Simulation summary

Formula, Space group, Theory, Result
Gd2Th5O13, "P1, no. 1", "r2SCAN, quasi-harmonic to first order", mean linear thermal expansion at 300 K by r2SCAN 8.5 10⁻⁶/K; mean linear thermal expansion from 300 to 1000 K by r2SCAN 9.4 10⁻⁶/K; mean Grüneisen parameter at 300 K by r2SCAN 1.89
D022 NbAl3, -, "r2SCAN, quasi-harmonic to first order", mean linear thermal expansion at 300 K by r2SCAN 8.5 10⁻⁶/K; mean linear thermal expansion from 300 to 1000 K by r2SCAN 9.4 10⁻⁶/K; mean Grüneisen parameter at 300 K by r2SCAN 1.49; thermal pressure coefficient at 300 K by r2SCAN 3.41 MPa/K
Sc2Ni2Sn, "P4/mbm, no. 127", "r2SCAN, quasi-harmonic to first order", mean linear thermal expansion at 300 K by r2SCAN 13.0 10⁻⁶/K; mean linear thermal expansion from 300 to 1000 K by r2SCAN 13.5 10⁻⁶/K; mean Grüneisen parameter at 300 K by r2SCAN 1.79; thermal pressure coefficient at 300 K by r2SCAN 4.24 MPa/K